Simulation summary

Calculations on monoclinic Sc₆SbSe₄ (space group C2/m, no. 12) with DFT-r2SCAN yield a net magnetic moment of 0.00 μB/atom.